First-principles data

Cs₃Ca₇Cl₂F₁₅ in Cmcm, orthorhombic (spin-unpolarized) was studied in r²SCAN, where its volume equals 17 Å³/atom. AgSbTe₂ in P3̄m1, trigonal was studied in r2SCAN+rVV10, where its density equals 6.81 g/cm³. Experiment gives AgSbTe2 (Fm-3m) a density of 7.12 g/cm³ (X-ray density). Ba₂MoN₂ in Ibam, orthorhombic was studied in r²SCAN, where its formation energy equals -0.5 eV/atom. Within r²SCAN, ErMn₂ in P6₃/mmc, hexagonal is found to have a density of 7.89 g/cm³, an energy above competing phases of 11 meV/atom and a states at Fermi level of 0.75 per eV per atom. Experimentally, ErMn2 (P63/mmc) has a density of 8.83 g/cm³ (MgZn2 type, X-ray density, X-ray powder diffraction). Within r2SCAN+rVV10, Bi₂VTe₅ in P1̄, triclinic is found to have a density of 7.15 g/cm³, an energy above competing phases of 51 meV/atom, a cohesive energy of 3.14 eV/atom and a states at Fermi level of 0.15 per eV per atom. Within r²SCAN, Be₃Al₂C₃ in R3m, rhombohedral is found to have a shear modulus of 133 GPa and a Young's modulus of 324 GPa. Within r²SCAN, Sc₆Ir₁₆Si₇ in Fm3̄m, cubic is found to have a shear modulus of 76 GPa and a Young's modulus of 205 GPa. Sr6CoRuSi in P63/mmc was studied in r²SCAN, where its magnetic moment equals 0.0 μB/atom. Within r²SCAN, Nb₂MoO₆ in P2/c, monoclinic is found to have a magnetic moment of 0.0 μB/atom. Within r2SCAN+U, Cu2MnGeO4 in I-4 is found to have a volume of 12 Å³/atom. Within r2SCAN+U, NaFe₃Pt₂O₉ in R3̄c, rhombohedral is found to have a shear modulus of 71 GPa and a Young's modulus of 190 GPa. Mn₂IrO₆ in P4̄2₁m, tetragonal was studied in r2SCAN+U, where its largest atomic moment equals 2.61 μB, its magnetisation equals 0.00 T, its size of the spin polarisation at Fermi level equals 0.00 % and its lead of parallel spins over the best other order equals -6 meV per magnetic atom. Within r2SCAN+U, Ni₂O in Pn3̄m, cubic is found to have a density of 6.25 g/cm³. ScSbF6 in P21 was studied in r2SCAN+rVV10, where its volume equals 15 Å³/atom. Within r2SCAN+U, RbVO₂ in Ima2, orthorhombic (remark: not an altermagnet) is found to have a spin polarisation of a current along its best direction of 0.00 %, a largest altermagnetic splitting of 0.00 eV and a mean altermagnetic splitting of 0.000 eV. KNiO₂ in C2/m, monoclinic was studied in r2SCAN+U, where its density equals 4.57 g/cm³.